DFT results

r²SCAN+rVV10 predicts that a P4mm BaTiO3(001) ferroelectric capacitor with SrO-terminated SrVO3(001) top and bottom electrodes in short circuit (17 cation planes thick, ending in TiO2, cubic perovskite SrVO3 strained to fit the film, abrupt single-domain model, planes counted from the interface that the polarization points away from) (remark: not checked against measurements) has an electronic density of states D(E_F) in cation layer 13 of 0.10 per eV per cation, an electronic density of states D(E_F) in cation layer 14 of 0.0020 per eV per cation, an electronic density of states D(E_F) in cation layer 15 of 0.22 per eV per cation, an electronic density of states D(E_F) in cation layer 16 of 0.0033 per eV per cation and an electronic density of states D(E_F) in cation layer 17 of 0.25 per eV per cation.
LAK ΔSCF on r²SCAN geometries gives the metal atom (of those within 4 Å) whose 1s level changes most at an O vacancy (charge +2) in amorphous In-Ga-Zn oxide (In:Ga:Zn = 2:1:1) (remark: not checked against measurements; a learned potential made the glass; without the cell's charged background, about 0.2 eV higher per unit of positive charge; some sites aren't minima in HSE06; most sites include a lasting rearrangement of the glass) a Zn 2p core-level shift (CLS) averaged over 9 Zn sites and referenced to the mean Zn binding energy in the defect-free film of 0.31 eV, a min. ΔBE(Zn 2p) (9 Zn sites, vs. mean Zn BE of the defect-free film) of 0.10 eV and a Zn 2p binding energy minus its mean over Zn atoms in the defect-free film, highest of 9 sites where the atom in question is Zn of 0.59 eV.
HSE06 gives a Pt interstitial defect in alpha-quartz SiO2 (space group P3221) (total magnetization (μB): 1 for q = +1, 0 for q = 0) (remark: such values missed their lab check) a full width at half maximum of the emission band at 0 K for electron capture at charge +1 of 0.52 eV and a full width at half maximum of the emission band at 0 K for hole capture at charge 0 of 0.54 eV.
ωB97M-V//ωB97X-D3(BJ) gives the gas-phase dissociation SnHMe⁺ (rearranged) → SnH⁺ + CH3 (remark: not checked against measurements) a ΔE of dissociation at 0 K of 2.45 eV.
RPBE//r²SCAN+rVV10 predicts that the reaction O-H* + GaMe3 → O-GaMe2* + CH4 (first ligand exchange) on hydroxylated α-Al2O3(0001) with 15.3 bridging OH/nm² (in-plane supercell area 1.37 nm²) (remark: not checked against measurements) has a pre-reaction adsorption energy, negative when bound of 0.11 eV, a ΔE_rxn from the separated reactants to the separated products of -0.32 eV, a reaction energy at the most stable site found, from separated reactants to separated products of -0.63 eV, a pre-desorption reaction energy, from separated reactants to adsorbed products of -0.22 eV and an energy required to desorb the gaseous product of -0.10 eV.
rev-vdW-DF2 predicts that the reaction Al(N(CH3)2)(CH3)* → Al(CH3)* + N(CH3)2* on Mo(111) has a breaking Al-N bond distance at the TS of 2.77 Å, a ν‡ (magnitude of the imaginary frequency, fixed slab) of 65 cm⁻¹, a net atomic Bader charges summed over the adsorbate in the transition state of -0.09 e and a zero-point energy contribution to the forward activation barrier of -0.05 eV.
rev-vdW-DF2 gives the reaction Mo(CO)6* → Mo(CO)5* + CO* on Si-terminated tetragonal MoSi2(112) precovered with 2.4 Cl per nm² (slab cell with a surface area of 1.65 nm²) a breaking Mo-C bond distance at the TS of 2.48 Å, a ν‡ (magnitude of the imaginary frequency, fixed slab) of 100 cm⁻¹, a net atomic Bader charges summed over the adsorbate in the transition state of -1.94 e and a zero-point energy contribution to the forward activation barrier of -0.06 eV.
transition-state theory on rev-vdW-DF2//r²SCAN+rVV10 gives the reaction Ru(EtCp)2 → C14H17Ru* + H* (by C-H scission; Ru(EtCp)2 = bis(ethylcyclopentadienyl)ruthenium) at a full inhibitor layer of hexamethyldisilazane (bound by SiMe3(NHSiMe3) → Si2C6H18N* + ½ H2; 1.9 per nm²), less one molecule per cell, on clean ruthenium (0001) surface (at a gas pressure of 10 Pa, in a 1.57 nm² simulation cell) (remark: not checked against measurements; a higher saddle may lie on the way; assumes that the H is carried off; other bonds change too; with estimated vibrations) a log10 of the net rate per site in s⁻¹ at 150 °C, ignoring competing reactions of 4.2, a log10 of the net rate per site in s⁻¹ at 250 °C, ignoring competing reactions of 4.1 and a log10 of the net rate per site in s⁻¹ at 350 °C, ignoring competing reactions of 4.1.
a collision-limit estimate on CCSD(T)//PBE0-D3(BJ) gives the gas-phase reaction HfI4 → HfI3 + I (remark: not checked against measurements) an upper bound on log10(k∞/s⁻¹) at 200 °C of -22.0, an upper bound on log10(k∞/s⁻¹) at 300 °C of -15.1 and an upper bound on log10(k∞/s⁻¹) at 400 °C of -10.2.
HSE06 on r²SCAN geometries predicts that an O atom (bonded to 1 Ga and 2 Zn; 2.53 Å from the defect) at interstitial H (charge -1; as H on metal; nearest metals Ga at 1.5 Å, Zn at 2.3 Å, Ga at 2.5 Å, Ga at 2.9 Å and Zn at 3.0 Å) in non-crystalline InGaZnO4 (remark: such values missed their lab check; a learned potential made the glass; the structure isn't a minimum in HSE06; usually not the lowest form at this charge; the sign means little, as η is near 1) has a C_Q(¹⁷O) of 4.71 MHz.
rev-vdW-DF2 with HSE06 band edges gives Zr on Ti's site in rutile TiO2 (space group P42/mnm) (with the pure elements as reservoirs) (remark: not checked against measurements) a defect formation energy at mid-gap of -0.63 eV and a favoured charge state with the Fermi energy at the middle of the band gap of 0.00 e.
r²SCAN ΔSCF on r²SCAN+rVV10 geometries predicts that an F atom (in F5W; bonded to W; F-W 1.92 Å) of the adsorbed product of the step N-H* + WF6 → N-WF5* + HF on NH2/NH-terminated β-Si3N4(0001) with 6.0 NH2 nm⁻² and 6.0 NH nm⁻² (coverage = 0.67/nm2) (remark: not checked against measurements; the product may have lower forms) has an initial-state F 1s chemical shift referenced to W-bonded F in the free WF6 molecule of -4.98 eV.
r2SCAN gives cubic CoSi2 (space group Fm-3m) (C1 fluorite lattice, compression ∥ [110], all other σ_ij = 0) (remark: past the first instability in r2SCAN) a transverse strain ε_⊥ orthogonal to [001] and the load under an applied compressive strain of 6% of 0.9 %, a transverse strain ε_⊥ orthogonal to [001] and the load under an applied compressive strain of 8% of 1.3 %, a transverse strain ε_⊥ orthogonal to [001] and the load under an applied compressive strain of 10% of 1.8 %, a transverse strain ε_⊥ orthogonal to [001] and the load under an applied compressive strain of 12% of 2.5 %, a transverse strain ε_⊥ orthogonal to [001] and the load under an applied compressive strain of 12.5% of 2.7 % and a transverse strain ε_⊥ orthogonal to [001] and the load under an applied compressive strain of 13% of 3.0 %.
RPBE + dilute-defect thermodynamics with r²SCAN vibrations gives the Ru self-interstitial in orthorhombic Ru2Si (space group Pnma) (near-⟨010⟩ Ru-Ru split interstitial on the Ru site) (remark: not checked against measurements) a log10 of the equilibrium defect concentration per lattice site at 400 °C in the stoichiometric crystal of -27.1, a base-10 logarithm of the equilibrium number of defects per lattice site at 400 °C in off-stoichiometric material with 0.2 at.% excess ruthenium of -25.6 and a base-10 logarithm of the equilibrium number of defects per lattice site at 400 °C in off-stoichiometric material with 0.2 at.% excess silicon of -28.5.
DD-r²SCAN predicts that Mg on Hf's site in monoclinic HfO2 (space group P21/c) (net spin 2 μB at charge +2 and 1 μB at charge +1) (remark: the same atoms are lower as another defect) has a generalized coordinate change ΔQ, charge states +2/+1 of 3.44 amu^½ Å and a ΔR_max between charge states +2 and +1 of 0.15 Å.
r²SCAN+rVV10 predicts that polar orthorhombic ZrO2 (space group Pca2_1) with 6.25% of the cations replaced by Y and 6.25% by Nb (in-plane cell vectors of the polar phase's (001) plane scaled by -2% biaxial strain, own orientation of lowest energy, one special quasi-random Zr28Y2Nb2O64 cell) has an average Bader charge per Y atom of 2.25 e, an average Bader charge per Zr atom of 2.69 e, an average Bader charge per Nb atom of 2.88 e and an average Bader charge per O atom of -1.34 e.
ωB97X-D3(BJ) gives the transition structure for the gas-phase insertion reaction between SiCl(CH3)3 and SiCl2 to give CH3Si(CH3)2SiCl3 (singlet reaction channel) an unsigned imaginary frequency ν_i of 232 cm⁻¹ and a total Hirshfeld charge of the reactant 1 fragment of 0.12 e.
vdW-DF2 gives Ru(acac)3 adsorbed on bare Cu(111) (coverage 0.67 per nm², intact) (remark: the same calculation in r2SCAN+rVV10 missed its lab check) an adsorbate binding energy E_b (more negative = stronger binding) of -0.08 eV.
r2SCAN gives the (110) antiphase boundary in cubic InAs (space group F-43m) (translated parallel to the fault from the ideal position, 2×10²⁰ valence-band holes per cm³) (remark: not checked against measurements) a fault energy per unit area of 416 mJ/m².
HSE06 (partly with r²SCAN force constants) + T-matrix and Boltzmann transport gives As on the O site in wurtzite ZnO (charge q = 0, spin moment 1 μ_B, n_def = 1×10²⁰ cm⁻³, orientationally averaged) (remark: the same calculation in r2SCAN missed its lab check; leaves out scattering by the defect's spin or reorientation) a LTC at 300 K with the defect modelled solely by its mass difference ΔM of 47.3 W/(m·K) and a κ_L (300 K, defect IFC perturbation only) of 26.5 W/(m·K).
RPBE//rev-vdW-DF2 predicts that Ni(Me-amd) adsorbed on Ni-terminated δ-Ni2Si(100) (axes b < a < c) (Me-amd: N,N'-dimethylacetamidinate) (remark: the same calculation in rev-vdW-DF2 missed its lab check) has an E_f (vs. Ni(s), CH4(g), NH3(g), H2(g)) of 4.76 eV.
RPBE//rev-vdW-DF2 gives the reaction Ti(N(CH3)2)2(NH3)(Cp)* → Ti(N(CH3)2)2(NH2)(Cp)* + H* on N/Ti-terminated TiN(100) (remark: the barrier may be too low, as DFT didn't follow the whole path) a forward activation barrier from the adsorbed reactant of 1.22 eV.
rev-vdW-DF2//r²SCAN+rVV10 predicts that the reaction AlCH3(g) + H* → AlH(CH3)* (insertion in a surface bond) at a surface C atom on H-covered (000-1) surface of 4H-SiC (in-plane supercell area 0.98 nm²) (remark: not checked against measurements) has a pre-reaction adsorption energy, negative when bound of -0.26 eV and an energy of the product relative to the separated reactants of -1.58 eV.
CCSD(T)//ωB97X-D3(BJ) predicts that the gas-phase dissociative electron attachment e⁻ + EtCpH → EtCp + H⁻ (parent molecule: 1-ethylcyclopentadiene) (remark: not checked against measurements) has a thermodynamic threshold energy at 0 K of 2.74 eV.
HSE06 on r²SCAN geometries gives a Zn atom (neighbours O at 1.95, 1.98 and 2.04 Å; H at 1.69 Å; nearest metal Zn at 2.74 Å; 1.69 Å from the defect) at interstitial H (charge 0; as H on metal; nearest metals Zn at 1.7 Å, Zn at 1.7 Å, Ga at 2.9 Å, Zn at 3.0 Å and Zn at 3.1 Å) in amorphous Ga-Zn mixed oxide with a molar Ga-to-Zn ratio of 1:5 (remark: a learned potential made the glass; the structure isn't a minimum in HSE06; this form is never the stable one in HSE06) a s-orbital spin population in the atom's PAW sphere of 0.003 electrons, an on-site p spin magnetisation within the PAW radius of 0.028 electrons and a d-orbital spin population in the atom's PAW sphere of 0.028 electrons.
PBE0-D3(BJ) gives the gas-phase reaction CH3CH(CH3)NCHCH3 → CH3CHCH2 + CH3CHNH (remark: not checked against measurements) a heat of reaction, ΔH, at 298 K of 101.1 kJ mol⁻¹ and a reaction entropy change, ΔS_r, at 298 K and 1 bar of 174 J/(mol K).
r²SCAN+rVV10 gives an Al adatom on Au(111) a nearest-neighbour distance to Au at the saddle point for the most facile hop of 2.41 Å, a height above the topmost atom of the clean surface at the saddle point of the lowest-barrier hop of 1.64 Å, a Bader charge at the saddle point for the most favorable hop of 1.33 e and a magnitude of the adatom's Hirshfeld magnetic moment (spin only) at the easiest hop's transition state of 0.00 μB.
r²SCAN-D4//ωB97X-D3(BJ) gives gaseous B(vinyl) (name: vinylboron) (remark: not checked against measurements) an ionisation energy (vertical) of 8.22 eV, an adiabatic ionization energy of 8.10 eV, a vertical electron affinity EA_v of 0.59 eV, an adiabatic electron affinity (AEA) of 0.96 eV and an E(neutral) − E(anion) at the anion's equilibrium geometry of 1.11 eV.
scalar-relativistic Hartree-Fock predicts that an isolated pair of neutral Rh and W atoms (lowest electronic state found, spin-unrestricted) (remark: unlike r2SCAN's) has a number of spin-up minus spin-down electrons with the atoms 0.8 Å apart of 5, a number of spin-up minus spin-down electrons with the atoms 0.9 Å apart of 5, a number of spin-up minus spin-down electrons with the atoms 1 Å apart of 5, a number of spin-up minus spin-down electrons with the atoms 1.1 Å apart of 5 and a number of spin-up minus spin-down electrons with the atoms 1.8 Å apart of 1.
transition-state theory on rev-vdW-DF2//r²SCAN+rVV10 gives tricarbonyl(trimethylenemethane)ruthenium adsorbed on a full inhibitor layer of acetylacetone (enol) (bound by Hacac + OH* → C5H7O2* + H2O; 2.8 per nm²) on OH-terminated wz-CoO(0001), 5.7 bridge-bonded OH per nm², a model for cobalt's native oxide (at a gas pressure of 10 Pa, in a 1.40 nm² simulation cell) (remark: not checked against measurements; this method nearly closes the oxide's gap; with estimated vibrations) a common logarithm of the fraction of sites occupied by the intact molecule at equilibrium at 250 °C, disregarding reactions of -9.5.
ωB97X-D3(BJ) gives the transition structure for RhH(SiH3)Cl(CO) formation from RhCl(CO) and SiH4 by gas-phase oxidative addition (reaction path with spin multiplicity 3) a length of the breaking Si–H bond of 3.57 Å, a Mayer bond order for the Si-H bond being cleaved of 0.00, a length of the forming Rh–Si bond of 2.32 Å, a Mayer bond order between the bond-forming Rh and Si atoms of 0.96, a length of the forming Rh–H bond of 1.67 Å and a Mayer bond order between the bond-forming Rh and H atoms of 0.82.
r2SCAN gives La,Mo co-doped antipolar orthorhombic Pbca HfO2 with 6.25% La and 3.12% Mo on the cation sites (fully relaxed, single Hf29La2MoO64 SQS) (remark: not checked against measurements) a shortest pseudocubic lattice parameter of 5.048 Å, a middle pseudocubic lattice parameter of 5.101 Å and a longest cell edge in the pseudocubic setting of 5.255 Å.